H in place of one Co atom 3.0 Å below the Co/Si-terminated CoSi(100) surface, H sits at the side of the vacancy, whose formation is included by BEEF-vdW on rescaled rev-vdW-DF2 geometries (remark: the same calculation in rev-vdW-DF2 missed its lab check on pure metals; the clean slab may be magnetic) → ΔE_sub for H replacing Co, gas-phase ½ H2 and ferromagnetic solid Co references 2.05 eV